Simulation summary

| Crystal | Case | Functional | Remark | Change in spin moment of the ferromagnetic slab upon adsorption [μB per molecule] |
|---|---|---|---|---|
| bare Co(0001) surface | ordered monolayer of the alcohol C10H5F17O (R-OH → RO* + ½ H2, R = 1H,1H,2H,2H-perfluorodecyl), packing density 2.72 molecules/nm², 1 per supercell | rev-vdW-DF2 | not checked against measurements; uncertain by about 0.2 μB | 0.0 |